Computed values

Compound	Symmetry	Theory	DOS at the Fermi level (SOC included) [per eV per atom]
Zr5MnSb2	I4/mcm	DFT (r2SCAN)	0.62
Ca11ZnSb9	Iba2	r²SCAN+rVV10	0.21